Simulation summary

| compound | theory | remark | E_f(q=0) under W-rich conditions with N and H from N₂ and H₂ gas, respectively [eV] | E_f(q=0) under S-rich conditions with N and H from N₂ and H₂ gas, respectively [eV] |
|---|---|---|---|---|
| substitutional NH on the S site in a freestanding 2H-WS₂ monolayer | r2SCAN+rVV10 | a lower bound, as the guest's own compounds aren't counted; not checked against measurements | -1.35 | -0.08 |